Calculated properties

Y-Ru-Ir-In compound Y₂RuIrIn (Imm2); DFT-r2SCAN; Tc (μ* = 0.10): 1.0 K; Tc (μ* = 0.16): 0.23 K
Ba2IrO3 (Immm); DFT-r2SCAN; Tc (μ* = 0.10): 0.00 K; Tc (μ* = 0.16): 0.00 K